Simulation summary

Formula  System  Theory  Result
the product complex of the gas-phase ligand exchange ScBr3 + AlI3 → ScBr2I + AlBrI2  singlet  ωB97X-D3(BJ)  Sc-Br bond length (bond that breaks during the reaction) 2.58 Å; Mayer bond order of the Sc–Br bond broken in the reaction 0.67; Al-I bond length (bond that breaks during the reaction) 4.83 Å; Mayer bond order of the Al–I bond broken in the reaction 0.00; r_Sc–I (bond formed during the reaction) 2.59 Å; scandium-iodine bond order from Mayer analysis for the bond that the reaction forms 1.23
reactant complex (RC) for the ligand-exchange reaction ScBr$_{3}$ + SiH$_{2}$Cl$_{2}$ → ScBr$_{2}$Cl + SiH$_{2}$BrCl in the gas phase  spin singlet  ωB97X-D3(BJ)  Sc-Br bond length (bond that breaks during the reaction) 2.44 Å; Mayer bond order of the Sc–Br bond broken in the reaction 0.99; Si-Cl bond length (bond that breaks during the reaction) 2.12 Å; Mayer bond order of the Si–Cl bond broken in the reaction 0.90; r_Sc–Cl (bond formed during the reaction) 2.56 Å; scandium-chlorine bond order from Mayer analysis for the bond that the reaction forms 0.42
reaction of ScBr$_{3}$ with CH$_{3}$OH to form Sc(CH$_{3}$O)Br$_{2}$ and HBr in the gas phase  -  ωB97X-D3(BJ)  bond length r(Sc–Br) (reactant 1, reacting bond) 2.41 Å; Mayer bond order of the reacting Sc-Br bond in the first reactant 1.12; first reactant's Hirshfeld charge on scandium 0.59 e; bond distance d(H–O) (reactant 2, reacting bond) 0.96 Å; Mayer bond order (MBO) of the reactive H–O bond in the second reactant 0.98